Simulation summary

PBE+D3(BJ) run on tetragonal BiOI (P4/nmm) finished: lowest zone-centre optic mode frequency (negative when imaginary) = 51.79 1/cm, one-third of the trace of the high-frequency dielectric tensor = 7.934, orientationally averaged refractive index in the long-wavelength limit = 2.817
LDA run on LuIn2Bi2As (P-6m2), external pressure of 1 GPa finished: a = 4.655 Å, lattice constant c = 10.77 Å, density = 7.375 g cm⁻³, average nearest-neighbor distance ⟨d_NN⟩ = 2.717 Å, distance from arsenic to the closest atom in its first coordination shell = 2.640 Å, longest center-to-vertex distance in the As coordination polyhedron = 2.688 Å